DFT results

## sapphire (aluminum oxide), gallium–copper complex (Ga_Al–Cuᵢ), charge 0, spin 1/2, about C3 symmetry, nucleus: O with 4 Al at 1.81 to 1.99 Å, 4.33 Å from the atom with the most spin, mean of 3 alike
HSE06 hybrid DFT results
remark: this charge is never the stable one
principal ¹⁷O hyperfine value (smallest in size): -6.16 MHz
principal ¹⁷O hyperfine value (middle in size): -6.24 MHz
principal ¹⁷O hyperfine value (largest in size): -8.35 MHz
core-polarization part of the isotropic ¹⁷O hyperfine coupling: 0.37 MHz

## rocksalt magnesia, niobium-on-magnesium substitution, charge +2, spin 1/2, about D4h symmetry, nucleus: O with 1 Nb at 2.09 Å and 5 Mg at 2.15 to 2.17 Å, 2.09 Å from the atom with the most spin, mean of 4 alike
HSE06 hybrid DFT results
principal ¹⁷O hyperfine value (smallest in size): 6.01 MHz
principal ¹⁷O hyperfine value (middle in size): 6.63 MHz
principal ¹⁷O hyperfine value (largest in size): -17.1 MHz
core-polarization part of the isotropic ¹⁷O hyperfine coupling: 4.74 MHz

## HZO (HfZrO₄) in Pc, monoclinic, scandium–vacancy complex (Sc_Hf–Vac_O), polar orthorhombic phase, Hf and Zr in alternate (001) planes, charge 0, spin 1/2, on the O site with 2 Hf and 1 Zr at a mean 2.11 Å, about C1 symmetry, nucleus: O with 2 Hf at 2.02 to 2.20 Å and 1 Zr at 2.15 Å, 4.06 Å from the atom with the most spin
HSE06 hybrid DFT results
principal ¹⁷O hyperfine value (smallest in size): -5.79 MHz
principal ¹⁷O hyperfine value (middle in size): -5.99 MHz
principal ¹⁷O hyperfine value (largest in size): -12.0 MHz
core-polarization part of the isotropic ¹⁷O hyperfine coupling: 1.30 MHz

## monoclinic HfO2 in P21/c, Lu on Hf's site next to Zr on Hf's site, charge +1, spin 1, about C1 symmetry, nucleus: O with 2 Hf at 2.04 to 2.09 Å and 1 Lu at 2.13 Å, 2.84 Å from the atom with the most spin
HSE06 hybrid DFT results
principal ¹⁷O hyperfine value (smallest in size): -0.05 MHz
principal ¹⁷O hyperfine value (middle in size): -4.52 MHz
principal ¹⁷O hyperfine value (largest in size): -9.51 MHz
core-polarization part of the isotropic ¹⁷O hyperfine coupling: 3.72 MHz

## cubic yttria in Ia-3, cubic, calcium–calcium complex (Ca_Y–Ca_Y), charge -1, spin 1/2, on the Y site with 6 O at a mean 2.28 Å and the Y site with 6 O at a mean 2.28 Å, about C1 symmetry, nucleus: O with 3 Y at 2.25 to 2.28 Å and 1 Ca at 2.31 Å, 2.93 Å from the atom with the most spin
HSE06 hybrid DFT results
remark: this charge is never the stable one
principal ¹⁷O hyperfine value (smallest in size): 1.29 MHz
principal ¹⁷O hyperfine value (middle in size): 1.37 MHz
principal ¹⁷O hyperfine value (largest in size): -24.2 MHz
core-polarization part of the isotropic ¹⁷O hyperfine coupling: 7.17 MHz

## β-gallium(III) oxide, iron–lithium complex (Fe_Ga–Li_Ga), charge 0, spin 5/2, on the Ga site with 4 O at a mean 1.84 Å and the Ga site with 6 O at a mean 2.00 Å, about C1 symmetry, nucleus: O with 1 Li at 2.00 Å and 2 Ga at 2.01 to 2.02 Å, 4.3 Å from the atom with the most spin
HSE06 hybrid DFT results
principal ¹⁷O hyperfine value (smallest in size): 17.1 MHz
principal ¹⁷O hyperfine value (middle in size): 17.6 MHz
principal ¹⁷O hyperfine value (largest in size): -63.7 MHz
core-polarization part of the isotropic ¹⁷O hyperfine coupling: 23.0 MHz